Relaxed structures from a DFT study of a C vacancy near the interface of SiO2 on the polar faces of 4H-SiC (model 3)

They can include metastable forms and reference structures, such as a clean host or a free molecule. Learned potentials proposed many of the starting structures, and made any amorphous part.

A periodic cell (C181H16O124Si238, charge -1, net moment 1 μB), relaxed in HSE06:
559
Lattice="10.6704 11.089 0 -11.524 11.089 0 -0.2774 0.1456 26.3739" pbc="T T T"
C 4.128 4.497 0.622
C 3.287 7.481 0.598
C -5.604 9.684 0.615
C 3.682 15.571 0.63
C 2.85 18.553 0.578
C 0.023 0.054 0.748
C -0.978 3.03 0.736
C 5.509 9.653 0.692
C 7.605 11.879 0.661
C -6.527 12.627 0.726
C 4.599 12.618 0.732
C 6.692 14.853 0.701
C 1.94 2.188 0.757
C 1.154 5.226 0.755
C -1.81 6.003 0.783
C -4.787 6.728 0.767
C 6.32 6.704 0.787
C 0.353 8.178 0.814
C 8.516 8.949 0.844
C -2.553 9.032 0.753
C -8.7 10.41 0.826
C 2.426 10.415 0.845
C -0.352 11.145 0.777
C 1.535 13.276 0.779
C -1.425 14.058 0.774
C -4.384 14.838 0.754
C 0.716 16.293 0.768
C -2.229 17.032 0.833
C -0.097 19.251 0.806
Si -3.834 10.49 1.044
Si -1.331 1.275 1.276
Si 0.719 3.506 1.346
Si -2.259 4.27 1.319
Si 2.87 5.741 1.274
Si -3.075 7.27 1.341
Si 5.02 7.942 1.311
Si -6.07 7.986 1.281
Si -6.91 10.883 1.257
Si 4.19 10.889 1.305
Si 6.307 13.117 1.327
Si -7.82 13.846 1.251
Si 3.285 13.84 1.274
Si -5.67 16.06 1.337
Si 5.413 16.09 1.312
Si 2.433 16.823 1.278
Si -0.106 6.47 1.371
Si 2.041 8.663 1.382
Si -0.86 9.459 1.41
Si 7.183 10.178 1.361
Si -1.757 12.297 1.375
Si -4.801 13.065 1.396
Si 0.282 14.565 1.366
Si -2.68 15.307 1.371
Si -0.535 17.535 1.39
Si -3.492 18.274 1.389
Si 1.606 19.741 1.36
Si -1.295 20.53 1.419
Si -9.905 11.632 1.619
Si 1.213 11.636 1.644
C -3.907 10.221 3.136
C 0.743 3.508 3.237
C -2.246 4.254 3.214
C 2.885 5.737 3.186
C -3.079 7.24 3.224
C 5.012 7.949 3.208
C -6.082 7.965 3.182
C 7.172 10.165 3.239
C -6.925 10.896 3.186
C 4.173 10.893 3.216
C 9.301 12.373 3.2
C 6.304 13.115 3.211
C -7.807 13.861 3.179
C 3.298 13.856 3.191
C -5.669 16.079 3.223
C 5.431 16.082 3.199
C 2.462 16.828 3.188
C -0.099 6.469 3.255
C 2.047 8.675 3.27
C -0.916 9.442 3.289
C -1.772 12.386 3.277
C -4.811 13.137 3.274
C 0.324 14.595 3.256
C -2.666 15.328 3.257
C -0.522 17.551 3.271
C -3.507 18.301 3.264
C 1.618 19.759 3.254
C -1.344 20.52 3.294
C -9.91 11.637 3.411
C 1.196 11.642 3.434
Si 2.456 4.009 3.833
Si -3.523 5.502 3.828
Si 4.583 6.224 3.842
Si -4.359 8.5 3.782
Si -7.347 9.184 3.846
Si -5.203 11.385 3.824
Si 8.015 13.612 3.834
Si -6.096 14.357 3.846
Si 5.013 14.357 3.825
Si 2.035 15.102 3.84
Si 4.164 17.329 3.823
Si 0.313 1.8 3.903
Si -0.535 4.749 3.859
Si 1.61 6.953 3.871
Si -1.373 7.716 3.871
Si 6.725 8.436 3.856
Si 3.746 9.175 3.87
Si -2.234 10.663 3.861
Si 8.883 10.659 3.873
Si 5.88 11.39 3.852
Si -8.173 12.141 3.879
Si 2.922 12.143 3.902
Si -0.104 12.894 3.939
Si -3.085 13.602 3.872
Si -0.957 15.829 3.882
Si -3.949 16.563 3.863
Si 1.188 18.042 3.873
Si -1.795 18.789 3.891
Si 0.348 20.979 3.942
Si 0.767 9.895 3.95
C 2.46 4.009 5.737
C -3.518 5.489 5.727
C 4.586 6.226 5.738
C 6.723 8.435 5.749
C -4.372 8.451 5.709
C -7.357 9.183 5.747
C -5.221 11.386 5.736
C 5.879 11.389 5.744
C 8.013 13.611 5.733
C -6.09 14.358 5.743
C 5.02 14.355 5.723
C 2.04 15.1 5.743
C 4.164 17.32 5.723
C 0.322 1.794 5.784
C -0.525 4.748 5.753
C 1.612 6.959 5.765
C -1.374 7.705 5.765
C 3.743 9.18 5.764
C 0.764 9.909 5.825
C -2.227 10.653 5.767
C 8.871 10.654 5.765
C -8.193 12.141 5.77
C 2.909 12.141 5.785
C -0.093 12.886 5.814
C -3.085 13.608 5.764
C -0.948 15.835 5.774
C -3.947 16.568 5.755
C 1.188 18.049 5.767
C -1.801 18.79 5.78
C 0.338 20.996 5.817
Si -2.234 4.256 6.349
Si -3.092 7.22 6.346
Si -6.073 7.953 6.35
Si -4.804 13.113 6.349
Si 6.301 13.119 6.346
Si 5.442 16.086 6.34
Si 0.757 3.522 6.381
Si 2.886 5.728 6.375
Si -0.096 6.475 6.382
Si 5.015 7.943 6.375
Si -9.05 8.678 6.405
Si 2.042 8.676 6.41
Si -0.955 9.424 6.408
Si -3.939 10.158 6.36
Si 7.161 10.154 6.37
Si -6.919 10.9 6.373
Si 4.177 10.899 6.386
Si -9.909 11.649 6.398
Si 1.191 11.648 6.414
Si -1.806 12.376 6.388
Si 9.289 12.382 6.378
Si -7.786 13.869 6.372
Si 3.32 13.872 6.371
Si 0.338 14.611 6.398
Si -2.658 15.336 6.371
Si -5.661 16.079 6.36
Si 2.468 16.822 6.372
Si -0.517 17.561 6.393
Si -3.514 18.294 6.372
Si -1.376 20.511 6.41
C -2.225 4.256 8.232
C -3.083 7.213 8.238
C -6.083 7.943 8.247
C -4.804 13.111 8.236
C 6.297 13.113 8.229
C -2.649 15.343 8.25
C -5.661 16.08 8.245
C 5.438 16.082 8.229
C 0.762 3.519 8.271
C 2.883 5.729 8.267
C -0.089 6.482 8.274
C 5.013 7.938 8.263
C -9.058 8.682 8.296
C 2.038 8.679 8.3
C -0.949 9.425 8.302
C -3.938 10.146 8.255
C 7.161 10.145 8.258
C -6.933 10.897 8.26
C 4.167 10.896 8.267
C -9.917 11.649 8.295
C 1.184 11.647 8.307
C -1.804 12.373 8.265
C 9.292 12.375 8.254
C -7.793 13.865 8.254
C 3.31 13.868 8.252
C 0.34 14.61 8.285
C 2.46 16.821 8.265
C -0.512 17.571 8.283
C -3.507 18.297 8.255
C -1.375 20.515 8.302
Si -3.94 3.76 8.825
Si -4.367 14.844 8.835
Si -0.105 0.064 8.925
Si 2.04 2.288 8.916
Si -0.95 3.01 8.866
Si 4.152 4.492 8.887
Si 1.18 5.245 8.907
Si -1.798 5.988 8.868
Si -4.786 6.721 8.854
Si 6.311 6.717 8.867
Si 3.308 7.442 8.92
Si 0.33 8.201 8.941
Si -2.653 8.922 8.912
Si -5.649 9.664 8.876
Si 5.449 9.661 8.881
Si -8.636 10.408 8.911
Si 2.461 10.405 8.916
Si -0.532 11.15 8.931
Si -3.514 11.874 8.858
Si 7.585 11.876 8.855
Si -6.52 12.629 8.868
Si 4.58 12.631 8.867
Si 1.618 13.377 8.921
Si -1.374 14.095 8.877
Si 3.729 15.585 8.882
Si 0.759 16.335 8.914
Si -2.22 17.073 8.882
Si 2.886 18.535 8.913
Si -0.092 19.291 8.943
Si -3.076 20.009 8.917
C -0.949 2.997 10.745
C -3.935 3.759 10.688
C -4.778 6.721 10.733
C -3.52 11.861 10.732
C 7.577 11.862 10.726
C 4.568 12.627 10.75
C -4.362 14.846 10.697
C -5.204 17.808 10.743
C -0.114 0.07 10.835
C 4.143 4.493 10.779
C 1.174 5.247 10.806
C -1.779 5.989 10.754
C 3.299 7.437 10.829
C -2.641 8.909 10.827
C -5.654 9.654 10.763
C 5.444 9.653 10.764
C -8.642 10.411 10.807
C 2.456 10.409 10.809
C -0.54 11.158 10.842
C -6.531 12.627 10.753
C -9.48 13.383 10.824
C 1.621 13.382 10.829
C -1.373 14.084 10.755
C 3.718 15.583 10.775
C 0.751 16.337 10.812
C -2.203 17.077 10.765
C 2.873 18.527 10.825
C -3.066 19.997 10.828
C 0.337 8.214 10.863
C -0.088 19.304 10.864
Si -2.216 4.253 11.295
Si -5.222 4.991 11.289
Si -4.803 13.112 11.275
Si 6.296 13.115 11.268
Si -2.643 15.339 11.303
Si -5.65 16.078 11.295
Si 0.737 3.522 11.403
Si -3.074 7.163 11.422
Si -6.073 7.923 11.378
Si 5.024 7.923 11.38
Si -3.943 10.142 11.378
Si 7.156 10.141 11.375
Si -6.925 10.895 11.385
Si 4.171 10.895 11.382
Si -9.918 11.654 11.431
Si 1.181 11.653 11.434
Si -1.858 12.385 11.424
Si 9.239 12.387 11.416
Si 0.313 14.61 11.408
Si -3.499 18.251 11.429
Si 2.87 5.707 11.467
Si -0.088 6.483 11.455
Si -9.045 8.703 11.486
Si 2.05 8.701 11.486
Si -0.948 9.442 11.509
Si -7.764 13.872 11.463
Si 3.336 13.873 11.463
Si 2.446 16.798 11.468
Si -0.512 17.573 11.461
Si -1.374 20.532 11.506
C -2.189 4.263 13.117
C -5.241 4.994 13.103
C -4.809 13.09 13.084
C 6.289 13.091 13.077
C -2.616 15.351 13.124
C -5.669 16.083 13.109
C 7.14 10.114 13.247
C 0.706 3.53 13.283
C -3.069 7.111 13.347
C -6.068 7.886 13.251
C 5.028 7.887 13.252
C -3.957 10.114 13.254
C -6.905 10.889 13.271
C 4.189 10.888 13.263
C -9.919 11.688 13.313
C 1.18 11.687 13.316
C 9.182 12.399 13.342
C 0.282 14.616 13.288
C 2.861 5.685 13.425
C -0.064 6.496 13.376
C -9.015 8.731 13.424
C 2.082 8.731 13.421
C -1.915 12.398 13.351
C -7.729 13.878 13.445
C 3.371 13.878 13.443
C 2.436 16.773 13.426
C -0.488 17.585 13.381
C -3.496 18.201 13.353
C -0.942 9.469 13.471
C -1.371 20.558 13.466
Si 5.895 11.425 13.75
Si 0.236 1.807 13.828
Si -2.816 2.664 13.839
Si 4.63 6.146 13.844
Si -4.355 8.355 13.825
Si 6.741 8.356 13.826
Si -5.198 11.427 13.766
Si -0.188 12.893 13.834
Si -3.244 13.752 13.846
Si 4.205 17.232 13.844
Si -0.588 4.771 13.882
Si -3.562 5.271 13.858
Si -8.165 12.118 13.911
Si 2.935 12.119 13.91
Si -5.875 14.397 13.874
Si 5.224 14.398 13.869
Si -1.013 15.857 13.884
Si -3.989 16.36 13.864
Si 2.387 3.923 14.027
Si 1.648 7.007 14.026
Si -1.385 7.692 14.001
Si -7.238 9.165 13.954
Si 3.857 9.166 13.952
Si -2.321 10.668 13.99
Si 8.775 10.669 13.982
Si 1.963 15.01 14.031
Si 1.224 18.095 14.031
Si -1.811 18.781 14.004
Si -10.294 10.003 14.054
Si 0.807 10.002 14.06
C -3.934 3.738 15.08
C -4.363 14.827 15.087
O 0.083 1.886 15.439
O -4.383 8.241 15.449
O -5.068 11.647 15.382
O 6.006 11.634 15.364
O -0.33 12.96 15.445
O -0.901 4.843 15.516
O 4.847 5.946 15.453
H -1.408 7.66 15.483
O 6.71 8.25 15.45
O -8.11 11.928 15.533
O 2.997 11.93 15.533
O -1.324 15.922 15.515
O 4.419 17.017 15.454
H -1.831 18.756 15.486
O -6.86 9.132 15.585
O 4.232 9.134 15.583
O -2.64 10.677 15.624
O 8.45 10.683 15.614
O 2.046 3.648 15.659
O 1.764 7.215 15.663
O -10.104 10.258 15.698
O 1.014 10.253 15.705
O 1.626 14.729 15.663
O 1.344 18.295 15.669
H -3.931 3.73 16.164
H -4.361 14.821 16.172
Si -3.987 11.093 16.446
Si 7.096 11.096 16.424
Si 1.009 2.664 16.501
Si -5.537 8.724 16.473
Si 5.554 8.732 16.474
Si 0.593 13.741 16.508
Si -9.147 11.265 16.581
Si 1.973 11.259 16.588
Si 4.701 6.038 17.046
Si 4.282 17.114 17.048
Si -0.588 4.895 17.101
Si -1.014 15.97 17.099
Si 1.857 6.771 17.216
Si 1.431 17.85 17.223
O -4.794 9.931 17.259
O 6.301 9.94 17.256
O 1.285 12.543 17.325
O -9.829 12.552 17.316
O 7.441 12.299 17.42
O 0.008 3.445 17.501
O 0.581 5.891 17.484
O 3.167 5.886 17.466
O -5.864 7.503 17.479
O 5.225 7.515 17.486
O -3.614 12.261 17.476
O -0.417 14.52 17.501
O 0.159 16.962 17.484
O 2.749 16.973 17.48
O -6.055 15.91 17.75
O 5.064 15.899 17.749
O -8.427 10.531 17.809
O 2.715 10.527 17.808
O -2.197 16.563 18.038
O -1.758 5.481 18.06
O 1.829 7.849 18.419
O 1.38 18.931 18.423
Si 7.169 12.728 18.929
Si -3.945 12.742 18.962
O -4.531 14.245 18.971
O 6.631 14.251 19.006
Si -5.846 15.16 19.163
Si 5.305 15.165 19.168
Si -8.568 10.528 19.421
Si 2.612 10.509 19.423
O -1.035 18.715 19.434
Si -1.475 6.271 19.477
O -0.564 7.629 19.457
Si -1.911 17.335 19.464
O -7.103 14.239 19.601
O 4.053 14.245 19.619
Si 0.936 8.2 19.738
O -5.02 11.765 19.684
O 6.077 11.769 19.656
O 8.579 12.564 19.704
Si 0.464 19.286 19.725
O -9.981 9.811 19.836
O -2.562 12.713 19.799
O -7.315 9.62 19.906
O 3.876 9.598 19.899
O 1.197 9.807 19.86
O -2.932 6.721 19.985
O -3.363 17.722 20.034
O -8.526 12.024 20.055
O 2.672 12.002 20.059
O -5.113 5.226 20.263
O -5.599 16.296 20.276
O -0.736 5.192 20.443
O -5.254 7.876 20.432
O -1.115 16.254 20.381
O 5.904 7.841 20.583
Si -4.354 6.572 20.725
Si -7.732 13.263 20.744
Si 3.43 13.257 20.755
Si -4.77 17.572 20.803
Si -6.351 8.924 21
Si 4.809 8.94 21.048
O 1.399 7.593 21.177
O 0.923 18.687 21.168
Si -5.286 11.685 21.296
Si 5.869 11.711 21.273
Si 8.706 12.602 21.308
Si -2.516 12.794 21.409
O -6.555 12.616 21.647
O -1.304 2.903 21.704
O -5.538 10.142 21.7
O 5.62 10.178 21.728
O 4.619 12.643 21.669
O 2.481 14.109 21.736
O -8.659 14.152 21.724
Si -0.729 4.388 21.843
O -2.155 14.295 21.843
Si -1.188 15.581 21.847
O 9.608 11.422 21.926
O 7.204 12.374 21.909
O -7.292 8.082 21.996
O -1.437 11.771 22.017
O -3.979 12.358 21.975
O 2.894 5.71 22.092
O 3.823 8.181 22.064
O 2.352 16.739 22.066
O -4.067 6.386 22.303
Si 2.515 7.274 22.309
Si 2.043 18.317 22.282
O 0.249 15.196 22.441
O -4.459 17.264 22.364
O 0.724 4.316 22.521
Si 2.335 4.29 22.633
Si 1.85 15.304 22.618
O -1.735 5.131 22.83
O -1.884 16.664 22.811
O -2.266 9.605 23.235
O -2.604 20.439 23.327
Si -2.978 5.94 23.396
Si 9.491 10.865 23.432
Si -1.609 11.068 23.459
Si -3.334 16.889 23.456
O 2.062 7.56 23.872
O 1.612 18.593 23.852
O -2.339 7.228 24.092
O -11.254 11.07 24.113
O -0.143 11.115 24.14
O 2.785 4.182 24.197
O 2.244 15.229 24.199
Si -2.925 8.682 24.393
O -5.332 11.023 24.401
O 8.47 11.671 24.373
O -2.609 11.857 24.427
O -3.675 15.642 24.402
O -3.158 18.145 24.435
O 6.457 8.777 24.5
Si -3.471 19.702 24.477
O -3.655 5.114 24.578
O -4.524 8.612 24.593
O -7.083 8.946 24.62
O 3.96 9.109 24.709
O 5.815 11.238 24.722
O 6.942 13.604 24.673
O 4.76 14.958 24.686
O -6.185 15.167 24.668
O 4.135 6.391 24.782
O 3.668 17.371 24.761
Si -7.902 7.62 25.045
Si 3.978 4.803 25.13
Si 3.207 7.709 25.07
Si -5.719 9.625 25.137
O -4.476 13.257 25.1
Si 3.459 15.802 25.131
Si 5.352 9.75 25.21
Si -4.046 11.707 25.216
Si 7.142 12.092 25.178
Si 6.28 14.947 25.236
Si -4.737 14.805 25.293
Si -10.714 11.492 25.568
Si 0.399 11.513 25.598
O 1.349 1.974 25.728
O -2.308 9.216 25.774
O -9.369 10.557 25.787
O 1.753 10.581 25.812
O 0.949 13.081 25.751
O -2.916 20.355 25.833
H -1.215 3.2 26.013
H 0.826 5.364 26.031
H -5.032 6.86 26.048
H 4.314 12.748 26.01
H -6.746 12.766 26.006
H 0.38 16.433 26.045
H -2.048 6.166 26.066
H 6.072 6.847 26.067
H 0.068 8.343 26.093
H -1.685 14.215 26.051
H -2.485 17.19 26.118
H -0.384 19.405 26.084
